At the SCAN+rVV10 level, a Sn atom occupying a Sb lattice site in monoclinic Na2ScSbTe4 (P2/m) (1 of 4 replaced) (remark: doubtful: it includes the strain energy of another functional's geometry) shows a substitution energy of 0.0 eV.